Simulation summary

compound; symmetry; functional; calculated smallest valence-to-conduction band gap at the same k-point [eV]
rhombohedral ordered Mg0.2Zn0.8S0.8Se0.2; R3m, no. 160; r²SCAN; 2.368